compound, symmetry, method, D_calc [g/cm^3], decomposition energy (negative if stable) [meV/atom], cohesion energy [eV/atom]
manganese aluminum silicide (MnAlSi), #43, r2SCAN, 4.93, 61, 4.09